First-principles data

C [Fd-3m], in shear on (111) along [11-2], other stresses relaxed by r2SCAN => length of the most stretched C–C bond at 0% shear strain 1.541 angstrom, length of the most stretched C–C bond at 1.4% shear strain 1.546 angstrom, length of the most stretched C–C bond at 3.5% shear strain 1.555 angstrom, length of the most stretched C–C bond at 7% shear strain 1.569 angstrom, length of the most stretched C–C bond at 10.5% shear strain 1.583 angstrom, length of the most stretched C–C bond at 14% shear strain 1.598 angstrom